When a ferroelectric Pca2_1 ZrO2(001) film sandwiched between Ir(110) electrodes under short-circuit conditions (8 cation planes thick, fcc Ir strained to fit the film, abrupt single-domain model, polarization counted from cubic fluorite, polarized from bottom to top, with one O moved from the film's outermost layer into the electrode at the top interface, one per 80 Å², neutral cell) is calculated with r2SCAN+rVV10 (remark: not checked against measurements; an electrode reconstructed; the defect may be spread over several sites), the distance from the emptied site to the nearest Zr (after relaxation) is 1.80 Å, the distance from the emptied site to the nearest O (after relaxation) is 2.17 Å, the distance from the emptied site to the nearest Ir (after relaxation) is 1.65 Å and the distance from the moved O to the nearest Ir (after relaxation) is 2.05 Å.

When a ferroelectric Pca2_1 Hf0.5Zr0.5O2(001) film sandwiched between O-terminated RuO2(100) electrodes under short-circuit conditions (8 cation planes thick, ordered alloy, rutile RuO2 strained to fit the film, abrupt single-domain model, polarization counted from cubic fluorite, polarized from bottom to top, with one O moved from the film's outermost layer into the electrode at the top interface, one per 79 Å², neutral cell) is calculated with r2SCAN+rVV10 (remark: not checked against measurements; the film became distorted at an interface), the distance from the emptied site to the nearest Zr (after relaxation) is 2.09 Å and the distance from the emptied site to the nearest Ru (after relaxation) is 2.46 Å.